compound; space group; theory; result
GaAlSeS2; No. 166; optB86b-vdW; atomic volume 21.3 A^3/atom
Y4N2Te3; No. 12; r2SCAN; atomic volume 26.4 A^3/atom
(100)-oriented rock-salt calcium monotelluride surface; -; r²SCAN+rVV10; ionisation energy 4.87 eV
Ca12MgO13; No. 148; r²SCAN+rVV10; atomic volume 13.3 A^3/atom